DFT results

PBEsol predicts that the point defect Bᵢ⁰ in monoclinic B₂Ba₂Pt₇Sr in C2/m, no. 12 (36 atoms/cell) has a density of states N(E) averaged over approximately EF ± 0.4 eV of 0.288 states/eV per atom. r2SCAN+SOC gives the point defect Ti_Hf⁰ in tetragonal HfN₆Ti₅ in P4/mmm, no. 123 (48 atoms/cell) a density of states N(E) averaged over approximately EF ± 0.4 eV of 0.417 states/eV per atom. PBEsol gives the point defect Pb_Ga (4-fold site) in orthorhombic Ga₃Pt₄SiY₂ in C222, no. 21 (on 1 of 9 sublattice sites) (remark: doubtful: it relaxed to a cell whose proportions differ from the given one's by over 8%) a density of states N(E) averaged over approximately EF ± 0.4 eV of 0.448 states/eV per atom. r²SCAN gives NiP2 in Pnnm a density of states N(E) averaged over approximately EF ± 0.4 eV of 0.217 states/eV per atom.